TaWMo₂(110) surface (space group Fm-3m, no. 225), 4.5 Å film | PW91 | vacuum work function: 4.6 eV